With GGA-PBEsol, we obtain for a Pb atom occupying a Ti lattice site (PbTi) in L12 titanium trialuminide (space group Pm-3m) (x_Pb = 12.5%) a D(E) averaged from about 0.4 eV below to about 0.4 eV above E$_{F}$ of 0.572 states/eV per atom. Calculations on the (100) surface of MgZn2S3 (space group Cmc21) (17.4 Å film) with HSE yield an IP of 7.15 eV. With GGA-PBEsol, we obtain for Si substituting for C (site 1 of 2) in Hf8C3N4 (space group C2/m) (1 in 6) a D(E) averaged from about 0.4 eV below to about 0.4 eV above E$_{F}$ of 0.258 states/eV per atom. With r²SCAN, we obtain for orthorhombic Bi$_{2}$HgSrBa (space group Cmc2$_{1}$) a density of 7.521 g/cc, a mean nearest-neighbour distance of 3.184 angstrom, a lattice constant a of 4.956 angstrom, a cell parameter along the b axis of 18.91 angstrom, a cell length c of 7.947 angstrom and a mean separation ⟨d⟩ between mercury and its 6 closest neighbors of 3.196 angstrom. With MACE-MPA-0 (machine-learned potential), we obtain for monoclinic Al$_{4}$GaIn$_{3}$SbAs$_{7}$ (space group Pm) an atomic volume of 26.3 Å^3/atom. With AM05, we obtain for the (100) face of tetragonal PdBaSi$_{3}$ (space group I4mm) (8.7 Å slab) (remark: doubtful) a D(E) averaged from about 0.2 eV below to about 0.2 eV above E$_{F}$ of 0.370 states/eV per atom. Calculations on hexagonal BiInTi$_{4}$N$_{2}$ (space group P-6m2) with r2SCAN+SOC (remark: doubtful: it includes the strain energy of another functional's geometry) yield a formation energy from the elements of -1.05 eV per atom. Calculations on an I atom occupying a S lattice site (IS) (site 6 of 6) in triclinic ReMo$_{3}$S$_{6}$Te$_{2}$ (space group P1) (1/12 substitution) with OFR2 yield a D(E) averaged from about 0.4 eV below to about 0.4 eV above E$_{F}$ of 0.254 states/eV per atom. With LDA, we obtain for the (100) face of tetragonal RhIrBaB$_{2}$ (space group I-4m2) (5.8 Å slab) a work function Φ of 3.66 eV. Calculations on a freestanding sheet of trigonal Nb$_{3}$TeI$_{7}$ (space group P3m1) (1-layer slab) with rVV10 (remark: doubtful) yield a CBM effective mass of 1.63 m₀. Calculations on a freestanding sheet of monoclinic HfSSe (space group Cm) (2L) with r2SCAN+D3(BJ) yield a cleaving energy of 0.35 J/m^2. Calculations on an As atom occupying a Ga lattice site (AsGa) in cubic GaCoMn$_{2}$ (space group F-43m) (1/8 substitution) with r²SCAN yield a lattice constant a of 5.910 angstrom, a mean dopant-site bond length (CN = 8) of 2.542 angstrom and a ΔV$_{atom}$/V$_{atom}$ of 0.892 %.